DFT results

According to r²SCAN, Ti₂AlN (P6₃/mmc, hexagonal) (MAX phase, uniaxial tension along [21̄1̄0], all other stress components relaxed) has a true tensile stress σ at ε = 15% of 27.8 GPa and a true tensile stress σ at ε = 17.5% of 30.4 GPa.
At the PBEsol level, AlAs (aluminum arsenide) (F4̄3m, cubic) (stretched along [210], otherwise unconstrained) shows a true tensile stress σ at ε = 1% of 0.90 GPa, a true tensile stress σ at ε = 2.5% of 2.26 GPa, a true tensile stress σ at ε = 5% of 4.48 GPa, a true tensile stress σ at ε = 7.5% of 6.60 GPa, a true tensile stress σ at ε = 10% of 8.56 GPa and a true tensile stress σ at ε = 12.5% of 10.3 GPa.
According to r²SCAN, In₂O₃ (indium oxide) (Ia3̄, cubic) (bixbyite, tensile strain along [111] with the remaining stresses zero) has a true tensile stress σ at ε = 1% of 1.72 GPa, a true tensile stress σ at ε = 2.5% of 4.21 GPa, a true tensile stress σ at ε = 5% of 8.02 GPa, a true tensile stress σ at ε = 7.5% of 11.3 GPa, a true tensile stress σ at ε = 10% of 13.8 GPa and a true tensile stress σ at ε = 12.5% of 14.8 GPa.
According to r²SCAN, TiO2 (I41/amd) (anatase structure, in tension along [110], other stresses relaxed) (remark: past the first instability in r2SCAN) has a true tensile stress σ at ε = 22.5% of 37.0 GPa, a true tensile stress σ at ε = 25% of 39.6 GPa, a true tensile stress σ at ε = 27.5% of 41.9 GPa, a true tensile stress σ at ε = 30% of 43.7 GPa, a true tensile stress σ at ε = 32.5% of 45.1 GPa and a true tensile stress σ at ε = 35% of 46.3 GPa.